Formula, Space group, Theory, Crystal density [g/cm³], Mean nearest-neighbor separation [Å], Cell length c [Å], Minimum distance from C to any other atom [Å], measured
CO2, Pbcn, HSE06+D3, 1.576, 1.162, 5.948, 1.162, "CO2 (cubic, Pa-3): density 1.56 g/cm³ (194 K)"